MS2 gives Pb7Se3Te4 (No. 166) (R-3m order with 43% unlike pairs) (remark: doubtful: it includes the strain energy of another functional's geometry) a formation energy from the elements of -0.43 eV atom⁻¹.
GLLB-SC gives B8 barium oxide (at 12 GPa) (remark: doubtful) a m_h* (harmonic average over directions) of 0.939 m0.
rVV10 predicts that C3Se8 (No. 2) (at 1 GPa) has a calculated minimum direct band gap of 1.018 eV.
r2SCAN meta-GGA gives CoAg2 (No. 139) (remark: doubtful: it includes the strain energy of another functional's geometry) a formation energy from the elements of 0.34 eV atom⁻¹.
HSE06 hybrid DFT gives ordered Mo0.125W0.875 (No. 123) (remark: doubtful: it includes the strain energy of another functional's geometry) a formation energy from the elements of 0.00 eV atom⁻¹.
HSE06 hybrid DFT gives lead orthogermanate (Pb2GeO4) (No. 139) (on the lattice of Ca2GeO4) a nearest-neighbor distance averaged over all atoms of 1.968 Å and an avg. NN distance at the Pb site (9 neighbors) of 2.565 Å.
SevenNet-0 (machine-learned potential) predicts that SrCaIr2O6 (C2/m) has a mean atomic volume of 12.1 Å3/atom.
r²SCAN+D3(BJ) gives TaSe5 (No. 63) (-0.5% biaxial strain in the (100) plane) a maximum first-shell Ta–neighbour separation r_max of 2.673 Å and a strain along the (100) plane normal of 0.196 %.
HSE06 hybrid DFT predicts that HfZr2Pd4As4 (No. 6) (+2.25% uniaxial strain along [001]) has a calculated bandgap energy of 0.00 eV.
DFT (PBEsol) predicts that RhZn7 (No. 225) (on the lattice of RhPd7) has a modulus of rigidity (Hill average) of 32.59 GPa, a VRH-averaged elastic modulus E of 87.31 GPa, a c11 of 111.6 GPa, a c12 of 80.20 GPa, a c44 of 52.94 GPa and a Poisson's ratio (Hill) of 0.340.
rSCAN gives rock-salt YTe (Fm-3m) a N(E) within ~0.2 eV of E_F of 0.571 states/eV per atom and an average Fermi velocity of 8.000 10⁵ m/s.
EAM (force field) predicts that AgCu5 (No. 164) has a mean atomic volume of 13.0 Å3/atom.
DFT (PBEsol) predicts that D022 VPt3 (No. 139) (+1.2% biaxial strain in the (001) plane) has a strain along the (001) plane normal of -1.418 %.
HSE06 hybrid DFT gives Cs2CuAuCl2Br4 (No. 139) a formation energy from the elements of -1.13 eV atom⁻¹.
r²SCAN+SOC gives Nb5Ag3 (Cmm2) (remark: doubtful: it includes the strain energy of another functional's geometry) a formation energy from the elements of 0.11 eV atom⁻¹.
MS1 predicts that Fe5Si (No. 123) has a total magnetic moment per atom of 1.93 μ_B/atom.
r2SCAN meta-GGA gives Zn2HgTe3 (P1) (+2.4% uniaxial strain along [001]) a mean atomic volume of 28.0 Å3/atom.
HSE06+D3 predicts that antimony selenobromide (SbSeBr) (No. 186) has a c33 of 18.43 GPa, a c44 of 5.18 GPa and a Poisson's ratio (Hill) of 0.267.
r2SCAN meta-GGA gives ordered Hf0.5Ti0.5GeO4 (No. 82) (+1.6% biaxial strain in the (001) plane) a strain along the (001) plane normal of -1.385 %.
HISS gives NbCoNi (Cmcm) a Θ_D (elastic) of 465.3 K.
DFT-LDA gives Sc5InTe4 (No. 87) (at 0.5 GPa) a N(E) within ~0.2 eV of E_F of 0.527 states/eV per atom.
PET-OMAD-S (machine-learned potential) gives YSc2Hf3N6 (No. 12) (+2% biaxial strain in the (010) plane) a strain energy of 13.62 meV per atom and an average of the two in-plane principal stresses (tension taken as positive) of 9.253 GPa.
PET-OMAD-S (machine-learned potential) gives Ti5Zn3 (No. 65) a bulk modulus of 115 GPa.
r²SCAN+rVV10 predicts that cobalt digermanide (CoGe2) (No. 12) has a N(E) within ~0.2 eV of E_F of 0.459 states/eV per atom.